First-principles data

HSE06 on r2SCAN+rVV10 geometries predicts that rutile TiO2 ((111) film at +1% biaxial strain, space group C2/c) (remark: not checked against measurements; its symmetry isn't settled) has a computed electronic band gap of 3.41 eV.